{"formula": "tetragonal FeMoSe4Cl", "sg": "P4/nmm, no. 129", "xc": "rVV10", "density of electronic states g(E) within roughly 0.4 eV on either side of the Fermi level [states/eV per atom]": 0.706, "maximum atom-resolved spin moment [Bohr magnetons]": 2.913}
{"formula": "tetragonal Au9AlSn2", "sg": "P4/mmm, no. 123", "xc": "MACE-MPA-0 (machine-learned potential)", "remark": "without LO-TO splitting", "top zone-centre optical mode [1/cm]": 169}
{"formula": "tetragonal Hf4NbGa3", "sg": "I4/mmm, no. 139", "xc": "DFT (r2SCAN)", "atomic volume [Å³/atom]": 18.4}
{"formula": "hexagonal Sc4InSnC2", "sg": "P-6m2, no. 187", "case": "in the unit cell of Ti4InSnC2", "xc": "DFT (r2SCAN)", "calculated electronic band gap [eV]": 0.00}
{"formula": "Cd2Hg2ZnSe3S2", "sg": "Cm", "case": "+2% biaxial strain in the (100) plane", "xc": "evGW0@r²SCAN", "calculated electronic band gap [eV]": 0.84}
{"formula": "orthorhombic Li2O", "sg": "Pnma, no. 62", "case": "+3% equibiaxial strain in (100)", "xc": "GLLB-SC", "m_e* [m_0]": 0.79}
{"formula": "trigonal Nb3CrC2N2", "sg": "P3m1, no. 156", "case": "non-spin-polarized", "xc": "v2-sregTM", "density of electronic states g(E) within roughly 0.4 eV on either side of the Fermi level [states/eV per atom]": 0.566}
{"formula": "orthorhombic MgTa2S4", "sg": "Imm2, no. 44", "case": "under 4 GPa pressure", "xc": "hybrid DFT (HSE06)", "lattice parameter along the a axis [angstrom]": 3.287, "length of lattice vector b [angstrom]": 13.16, "unit-cell parameter c [angstrom]": 5.639, "mass per unit volume [g cm⁻³]": 7.002, "avg. NN distance r_NN [angstrom]": 2.453, "shortest Mg nearest-neighbour distance [angstrom]": 2.518}